DFT results

When CaLaN2Rh2 in P-4m2 is calculated with r2SCAN (remark: metallic, and in good metals electrons carry most of the heat), the bulk-to-shear modulus ratio is 2.45, the speed of sound (longitudinal) is 5.36 km s⁻¹, the shear sound velocity is 2.75 km s⁻¹, the average speed of sound is 3.08 km s⁻¹, the characteristic Debye temperature Θ is 356 K and the κ_min is 0.91 W/(m K).
We ran r2SCAN on Al2GaO6Sc in C2/c and found that its bulk-to-shear modulus ratio is 2.13, its speed of sound (longitudinal) is 8.46 km s⁻¹, its shear sound velocity is 4.55 km s⁻¹, its average speed of sound is 5.08 km s⁻¹, its characteristic Debye temperature Θ is 688 K and its κ_min is 2.0 W/(m K).
We ran r2SCAN on ScO in R-3m (remark: metallic, and in good metals electrons carry most of the heat) and found that its bulk-to-shear modulus ratio is 2.18, its speed of sound (longitudinal) is 7.95 km s⁻¹, its shear sound velocity is 4.24 km s⁻¹, its average speed of sound is 4.73 km s⁻¹, its characteristic Debye temperature Θ is 582 K and its κ_min is 1.6 W/(m K).
We ran r2SCAN on Au2CuSi in Imm2 (remark: metallic, and in good metals electrons carry most of the heat) and found that its bulk-to-shear modulus ratio is 4.40, its speed of sound (longitudinal) is 3.54 km s⁻¹, its shear sound velocity is 1.48 km s⁻¹, its average speed of sound is 1.67 km s⁻¹, its characteristic Debye temperature Θ is 195 K and its κ_min is 0.56 W/(m K).